First-principles data

* Zn_Si substitutional defect at the Σ11 (113) symmetric [1$\bar{1}$0]-tilt grain boundary in fluorite CoSi$_2$, substitutional at the most open Si site, one solute per 0.94 nm²: DFT (r2SCAN) (remark: not checked against measurements) segregation energy relative to a substitutional site in bulk CoSi$_2$ (negative = favorable segregation) -0.99 eV